{"formula": "monoclinic MgCuF6", "sg": "#12", "xc": "WC", "remark": "doubtful: it includes the strain energy of another functional's geometry", "heat of formation [eV/atom]": -1.89}
{"formula": "MgZnSSe", "sg": "P63mc", "xc": "PBEsol", "heat of formation [eV/atom]": -1.03}